DFT results

intermetallic Ti3In (#139)
functional: vdW-DF3-opt2
density of states N(E) averaged over approximately EF ± 0.2 eV: 0.980 states/eV per atom
mean Fermi velocity ⟨vF⟩: 2.375 10⁵ m/s

intermetallic Sr2In3Bi2(100) (#12), 11.2 Å thick
functional: TM
density of states N(E) averaged over approximately EF ± 0.2 eV: 0.525 states/eV per atom

CaYPt2 (P4/mmm), (110) surface, 12.2 Å film
functional: MS-PBEl
remark: doubtful
density of states N(E) averaged over approximately EF ± 0.2 eV: 0.533 states/eV per atom

intermetallic Ni2AuCu8, (001) surface slab, about 11 Å thick, orientation given in the ordered crystal's axes, with silver in place of the outermost copper
functional: HSE03
density of states N(E) averaged over approximately EF ± 0.2 eV: 0.294 states/eV per atom

MgNi2Si2 (magnesium nickel silicide) (#139), (100) slab, 7.6 Å thick
functional: HSE12s
density of states N(E) averaged over approximately EF ± 0.2 eV: 0.403 states/eV per atom

intermetallic W3RuIr2(101) (#123), 10.7 Å thick
functional: PBEsol
density of states N(E) averaged over approximately EF ± 0.2 eV: 0.864 states/eV per atom

LaPdAuGe2 (lanthanum palladium gold germanide), (100) surface slab, about 9 Å thick, orientation given in the ordered crystal's axes, with copper in place of the outermost gold
functional: HSE06
density of states N(E) averaged over approximately EF ± 0.2 eV: 0.521 states/eV per atom

Ta3Te2 (tantalum telluride) (#139)
functional: r2SCAN+D3(BJ)
density of states N(E) averaged over approximately EF ± 0.2 eV: 0.455 states/eV per atom